Simulation summary

* Sr2Pt4ZnSb3 (space group P-4m2): DFT-r2SCAN heat of formation -0.86 eV per atom
* monoclinic BaZnGaF7 (space group P2_1/c): DFT-r2SCAN Pugh's ratio B/G 2.47, compressional wave velocity 4.49 km/s, transverse sound velocity 2.30 km/s, average sound velocity 2.58 km/s, Debye characteristic temperature 326 K, amorphous limit of the lattice thermal conductivity 0.91 W m⁻¹ K⁻¹